formula	space group	system	method	remark	result
decomposition of Ti(CH3)Cl3* to Ti(CH2)Cl3* + H* over silicon-terminated C54 TiSi2(111) with additional preadsorbed silicon (8.8 atoms/nm²)	-	slab cell with a surface area of 1.36 nm²	rev-vdW-DF2	this method missed its lab check on clean surfaces' barriers; the clean surface was searched harder than the layer; only an estimate, as no saddle converged	change in transition-state energy from the clean surface, with both energies relative to the gas 0.52 eV
amorphous In-Ga-Zn oxide (In:Ga:Zn = 2:1:1)	-	Ga atom (neighbours O at 1.82, 1.83 and 1.93 Å; H at 1.57 Å; nearest metal In at 3.13 Å; 1.57 Å from the defect) at an O vacancy holding one H (charge -1; as H on metal; the missing O was bonded to 1 In and 2 Ga; nearest metals Ga at 1.9 Å, Ga at 2.0 Å, In at 2.3 Å, In at 3.0 Å and Zn at 3.5 Å)	HSE06 ΔSCF on r2SCAN geometries	not checked against measurements; a learned potential made the glass; it may ionize in a larger cell; metals trap two of the electrons, and in HSE06 such forms are almost never as stable as charge +1; without the cell's charged background, about 0.2 eV higher per unit of positive charge	EB(Ga 2p) − ⟨EB(Ga 2p, defect-free film)⟩ -0.26 eV
bare SnO2(110) in the rutile structure	-	band of the Sn-O stretch of O bonded to Hf and two Sn (mixed with the skeletal bend at Hf bonded to three Cl and three O; skeletal bend at Sn bonded to six O; one mode per cell) at the reacting site after the step HfCl4 → HfCl3* + Cl*, 1.3 nm² per periodic cell	r2SCAN+rVV10	the product may have lower forms; less sure, as it couples to atoms that were held	portion of the band attributable to the stated motion 43 %
clean (10-10)-oriented AlN surface	-	I atom (bonded to Al of the surface) of reacted SiH2I2 (split into H2ISi (on Al and N) and I (on Al)), θ = 1.08 nm⁻²	HSE06 ΔSCF on r2SCAN+rVV10 geometries	not checked against measurements; other products may be lower	chemical shift ΔEb of the iodine 3d5/2 binding energy relative to iodine bonded to silicon in SiH2I2 vapour -2.15 eV
indium gallium zinc oxide (InGaZnO4)	P2/m	tungsten substituting for indium complexed with an oxygen interstitial, with an ordered cation distribution, In sublattice site surrounded by 6 O at 2.19 Å on average, net spin moment 1 μB when the charge is +2 and 0 μB when it is +1, in a metastable geometry when it is +2	DD-r2SCAN	one charge is never the lowest (negative U); such values missed their lab check	full width at half maximum of the emission band at 0 K for electron capture at charge +2 0.50 eV
fluorinated wurtzite-phase ZnO(10-10) carrying 11.9 F/nm²	-	O atom (bonded to H and C; donating an H bond to O) of intact adsorbed acetylacetone (enol), θ = 0.75 nm⁻²	PBEsol ΔSCF on r2SCAN+rVV10 geometries	its lab check passed, but had no case like this; the surface is metastable, as it has a lower form; at best metastable, as a reacted form is lower; a bond of the surface opens	O 1s binding energy (referenced to the vacuum level of the adsorbate-free surface, calibrated to one measured line) 539.92 eV; ΔBE(O 1s) vs. the substrate peak 2.73 eV
alpha-Al2O3	R-3c	silicon substituting for aluminum complexed with silicon substituting for aluminum, charge -1, spin 1/2, about C3 symmetry, nucleus: Si with 3 O at 1.79 Å and 1 Si at 2.15 Å, part of the defect and with the most spin	DD-PBE0 on HSE06 geometries	this charge is never the stable one; the isotropic part lacks core polarization	isotropic ²⁹Si hyperfine parameter A_iso -1354 MHz; anisotropic HF interaction constant b for ²⁹Si (defined by A∥ = a + 2b) -58.3 MHz
R3m phase of InGaZnO4 with tantalum impurities occupying 4% of the indium lattice sites (4.9×10²⁰ per cm³)	-	Ga and Zn on separate crystal planes, periodically arranged neutral dopants, cell fixed to the undoped r2SCAN one, spin-orbit interaction omitted	LAK on r2SCAN geometries	not checked against measurements	Fermi velocity relative to that of the undoped band, corrected for supercell zone folding 0.80; unfolded spectral weight at the Fermi level 82 %; relative Ta weight in the band's Fermi-surface states 11 %; wavefunction weight of the undoped band on the replaced atom at kF 1.2 %